r2SCAN meta-GGA run on rhombohedral RhSe2Tl (R-3m, no. 166) finished: magnetic moment = 0.00 μB per atom
r2SCAN meta-GGA run on orthorhombic CsGe2Si4Te6Ti6 (Fmmm, no. 69) finished: magnetic moment = 0.00 μB per atom
r2SCAN meta-GGA run on tetragonal Ir2Pa2Sn (P4/mbm, no. 127) finished: magnetic moment = 0.00 μB per atom
r2SCAN meta-GGA run on Tl2Ag2HgZn3As4Se12 (P1) finished: magnetic moment = 0.00 μB per atom